Calculated properties

Q: What does r2SCAN give for Pd6AgSn (space group P4/mmm)?
A: The ratio of absorption cross-section to particle volume for a small sphere suspended in water at wavelengths of 400 to 700 nm is 19 μm²/μm³ and the ratio of absorption cross-section to particle volume for a small sphere suspended in water at wavelengths of 700 to 1350 nm is 5.2 μm²/μm³.

Task: estimate the r2SCAN+U result for BaFe2(P2O7)2 (space group C2/c).
Answer: Ba 5p electron count per atom (filled states) 6.0, Ba 5p-band center vs. VBM (occupied states) -10.56 eV, Fe 3d electron count per atom (filled states) 5.6, Fe 3d-band center vs. VBM (occupied states) -5.81 eV, P 3p electron count per atom (filled states) 1.1 and P 3p-band center vs. VBM (occupied states) -5.32 eV

Task: estimate the r2SCAN shifted to the HSE06 gap result for YRuO3 (space group Pnma).
Answer: zero-frequency electronic refractive index 2.91, high-frequency dielectric constant 8.47, refractive index n (λ = 589 nm) 4.33, long-wavelength birefringence 0.256, Δn at 589 nm 0.376 and threshold energy for direct absorption of 1 per micrometer 1.83 eV

Q: What does r2SCAN+rVV10 give for LaSbTe (space group No. 62)?
A: The Vzz at the La nucleus is -2.60 ×10²¹ V/m², the EFG asymmetry parameter η at the La site is 0.64, the La quadrupolar coupling magnitude is 12.9 MHz, the position of the highest-frequency peak in the lanthanum NQR spectrum is 2.65 MHz, the Vzz at the Sb nucleus is -41.1 ×10²¹ V/m² and the EFG asymmetry parameter η at the Sb site is 0.25.

Task: estimate the r2SCAN+rVV10 result for Sr4Ag3Bi8 (space group No. 115).
Answer: electronic density of states at the Fermi level N(EF) 0.57 per eV per atom

Q: What does r2SCAN give for BaPt4In6 (space group No. 187)?
A: The Vzz at the Ba nucleus is -6.42 ×10²¹ V/m², the EFG asymmetry parameter η at the Ba site is 0.00, the Ba quadrupolar coupling magnitude is 36.6 MHz and the position of the highest-frequency peak in the barium NQR spectrum is 18.3 MHz.

Task: estimate the r2SCAN+rVV10 result for Ba3Pt2Bi3 (space group No. 63).
Answer: mean atoms-in-molecules (AIM) charge on Ba 1.22 e, mean atoms-in-molecules (AIM) charge on Pt -1.16 e and mean atoms-in-molecules (AIM) charge on Bi -0.45 e

Q: What does r2SCAN+U give for Fr3CrF7 (space group No. 55)?
A: The depth of the opposite-spin VBM below the overall VBM is 0.00 eV and the opposite-spin conduction band edge above the CBM is 1.48 eV.

Q: What does r2SCAN give for K2Zn2MnS4 (space group No. 12)?
A: The energy offset ΔE to the next same-spin valence band is 1.21 eV.

Q: What does r2SCAN+U give for Ba7Cr(BO3)6 (space group No. 2)?
A: The calculated band gap Eg is 0.60 eV.

Task: estimate the r2SCAN+U result for Np2O2Br5 (space group No. 12).
Answer: Vzz at the O nucleus 2.33 ×10²¹ V/m², EFG asymmetry parameter η at the O site 0.48, O quadrupolar coupling magnitude 1.44 MHz and position of the highest-frequency peak in the oxygen NQR spectrum 0.416 MHz

Task: estimate the r2SCAN + spin-orbit coupling result for AgAlTeS (space group No. 24).
Answer: SOC-corrected r2SCAN band gap 1.46 eV

Q: What does r2SCAN give for Hf3Mo2Ga3 (space group No. 193)?
A: The Hf 5d electron count per atom (filled states) is 3.0, the barycentre of the filled part of the Hf 5d band referenced to the Fermi energy is -1.94 eV, the Mo 4d electron count per atom (filled states) is 5.2, the barycentre of the filled part of the Mo 4d band referenced to the Fermi energy is -2.20 eV, the Ga 4s electron count per atom (filled states) is 1.0 and the barycentre of the filled part of the Ga 4s band referenced to the Fermi energy is -6.99 eV.

Task: estimate the r2SCAN+rVV10 result for Tb6IrBr10 (space group No. 2) (remark: 4f levels left out; 4f moments left out).
Answer: dE_g/dP -51.4 meV/GPa, calculated change in band gap per unit volumetric strain 1.11 eV, calculated logarithmic volume derivative of the minimum direct bandgap 0.76 eV, relative change in magnetic moment per unit volumetric strain, (dM/M)/(dV/V) 0.25 and modulus of hydrostatic compression 21.6 GPa

Task: estimate the r2SCAN+U shifted to the HSE06 gap result for BiMgFeO5 (space group No. 14).
Answer: refractive index at 589 nm nearly normal to the bc plane 2.10, RI at 589 nm (8° from the c axis) 2.16 and index of refraction for b-polarized light (589 nm) 2.35

Task: estimate the r2SCAN shifted to the HSE06 gap result for CuAuIn2S4 (space group No. 42).
Answer: n (E ∥ a, λ = 589 nm) 3.09, index of refraction for b-polarized light (589 nm) 2.70 and index of refraction for c-polarized light (589 nm) 3.07